compound & case & theory & remark & momentum transfer cross-section σ$_{mt}$ at a collision energy of 100 eV [Å²] & momentum transfer cross-section σ$_{mt}$ at a collision energy of 300 eV [Å²] & momentum transfer cross-section σ$_{mt}$ at a collision energy of 1000 eV [Å²] & momentum transfer cross-section σ$_{mt}$ at a collision energy of 3000 eV [Å²] \\
\hline
pair of neutral Be and Si atoms in vacuum & lowest-energy state found, classical scattering from the repulsive branch, as a function of c.m. collision energy & scalar-relativistic Hartree-Fock & not checked against measurements & 1.62 & 0.763 & 0.287 & 0.0902 \\